r2SCAN meta-GGA predicts that the (100) B2 CoGa surface (terminated by a half layer of Ga over Co) has a magnetic moment within the atomic spheres of the uppermost Co atoms of 0.87 Bohr magnetons. r²SCAN+U predicts that the (10-17) Ba2La2NiTe2O12 surface (R-3) (terminated by O over O, a half layer of Ni, BaLa, TeO, O and O) has a magnetic moment within the atomic spheres of the uppermost Ni atoms of 1.50 Bohr magnetons. r2SCAN meta-GGA predicts that the (101) MnS2 surface (Pnnm) (terminated by S over Mn) has a magnetic moment within the atomic spheres of the uppermost Mn atoms of 3.57 Bohr magnetons. r2SCAN meta-GGA predicts that the (111) CrRh3 surface (Pm-3m) (terminated by CrRh3 over CrRh3) has a magnetic moment within the atomic spheres of the uppermost Cr atoms of 3.29 Bohr magnetons. r2SCAN meta-GGA predicts that the (100) Pr3Mn4Sn4 surface (Immm) (terminated by Pr3Mn4Sn4 over Pr3Mn4Sn4) (remark: 4f moments left out) has a magnetic moment within the atomic spheres of the uppermost Mn atoms of 4.20 Bohr magnetons. r2SCAN meta-GGA predicts that the (010) surface of Sr2CaReO6 (P21/c) (ending in O over O and Sr) has a magnetic moment within the atomic spheres of the uppermost Re atoms of 0.15 Bohr magnetons. r2SCAN meta-GGA gives the (01-1) triclinic Gd2Si2O7 surface (terminated by O over O and GdO) a magnetic moment within the atomic spheres of the uppermost Gd atoms of 6.80 Bohr magnetons. r²SCAN+U gives the (10-1) surface of Ca5VO6 (C2/m) (ending in Ca5VO6 over Ca5VO6) a magnetic moment within the atomic spheres of the uppermost V atoms of 2.22 Bohr magnetons. r2SCAN meta-GGA gives the (210) SnV4S8 surface (F-43m) (terminated by S over S (out of 3 S), V, 2 S (out of 3 S), V and Sn) a magnetic moment within the atomic spheres of the uppermost V atoms of 0.71 Bohr magnetons. r2SCAN meta-GGA predicts that the (101) YCr2Si2 surface (I4/mmm) (terminated by a half layer of Y over Cr) has a magnetic moment within the atomic spheres of the uppermost Cr atoms of 3.30 Bohr magnetons. r2SCAN meta-GGA predicts that the (10-10) Zr6FeGa2 surface (P-62m) (terminated by Zr over Ga) has a magnetic moment within the atomic spheres of the uppermost Fe atoms of 1.20 Bohr magnetons. r²SCAN+U predicts that the (001) surface of MnAlF5 (Cmcm) (ending in half a plane of AlF over 2 F) has a magnetic moment within the atomic spheres of the uppermost Mn atoms of 4.17 Bohr magnetons. r2SCAN meta-GGA gives the (001) Ba2Cu2CrF12 surface (P-1) (terminated by F over F) a magnetic moment within the atomic spheres of the uppermost Cu atoms of 0.86 Bohr magnetons and a magnetic moment within the atomic spheres of the uppermost Cr atoms of 2.02 Bohr magnetons. r2SCAN meta-GGA predicts that the (11-20) La3MnGaS7 surface (P63) (terminated by La over LaS2) has a magnetic moment within the atomic spheres of the uppermost Mn atoms of 4.20 Bohr magnetons. r2SCAN meta-GGA predicts that the (011) CoNi2 surface (Immm) (terminated by Ni over Co) has a magnetic moment within the atomic spheres of the uppermost Ni atoms of 0.87 Bohr magnetons and a magnetic moment within the atomic spheres of the uppermost Co atoms of 2.08 Bohr magnetons. r2SCAN meta-GGA gives the (100) TaCrP surface (Pnma) (terminated by P over Cr) a magnetic moment within the atomic spheres of the uppermost Cr atoms of 3.04 Bohr magnetons.